NiPd [R-3m, No. 166]
functional: DFT (PBEsol)
magnetization M: 0.53 Bohr magnetons per atom